Task: estimate the PET-OMAD-S (machine-learned potential) result for LiAg2Ge in Fm-3m.
Answer: bulk modulus K 77 GPa

Q: What does PBEsol give for MoTaC2 in R3m?
A: The bulk modulus K is 244 GPa.

Q: What does PET-OMat-S (machine-learned potential) give for half-Heusler TiNiGe in F-43m?
A: The bulk modulus K is 145 GPa.

Task: estimate the PBEsol result for rock-salt CaSe.
Answer: bulk modulus K 52 GPa
In the lab, it shows a bulk modulus of 52 GPa (298 K, isothermal).

Task: estimate the PET-OMAD-S (machine-learned potential) result for Zn4Se3S in P-43m.
Answer: bulk modulus K 65 GPa

Q: What does PET-OMAD-S (machine-learned potential) give for Co2ZrSi2 in Fmmm?
A: The bulk modulus K is 182 GPa.

Q: What does PBEsol give for half-Heusler VFeSb?
A: The bulk modulus K is 179 GPa.

Task: estimate the PBEsol result for Tl2SiF6 in Fm-3m.
Answer: bulk modulus K 25 GPa